formula; case; theory; ¹⁷O isotropic hyperfine coupling constant [MHz]; uniaxial hyperfine constant b of the oxygen-17 nucleus (A∥ = a + 2b) [MHz]; ¹⁷O quadrupole coupling constant [MHz]; η_EFG; site spin magnetisation (Voronoi-cell integration) [electrons]; local s-channel spin population (PAW-sphere projection) [electrons]
m-HfO₂; C-Lu pair (C_{O}–Lu_{Hf}), charge +2, spin 1/2, on the O site with 3 Hf at a mean 2.08 Å, about C1 symmetry, nucleus: O with 4 Hf at 2.12 to 2.28 Å, 2.56 Å from the atom with the most spin; HSE06; -9.38; -2.72; -1.12; 0.59; 0.021; 0.001